formula & symmetry & system & theory & average volume per atom [Å^3/atom] \\
\hline
Ag3Au3Sn2 & Pmn21 & 2 + 2 superlattice & PET-MAD-S 1.6 (machine-learned potential) & 19.2 \\
BeAlGaTe4 & P1 & 2 + 2 superlattice & DFT (r2SCAN) & 29.1 \\
Cs$_2$Al$_2$BiAsH$_2$ & P3m1, no. 156 & (2,2) superlattice & DFT (LDA) & 25.6 \\
B1 magnesium selenide & - & - & DFT (PBEsol) & 20.2 \\
BaNiSn & C2/m, no. 12 & - & DFT (r2SCAN) & 27.9 \\
LaYNi$_2$Au & Amm2, no. 38 & (1,1) superlattice & PET-OMat-S (machine-learned potential) & 20.5 \\
TiNbMoRu$_4$Ag & P4mm, no. 99 & (2,2) superlattice & DFT (PBEsol) & 14.8 \\
KRbTiCl5 & Pmm2 & 2 + 2 superlattice & MACE-MPA-0 (machine-learned potential) & 31.1 \\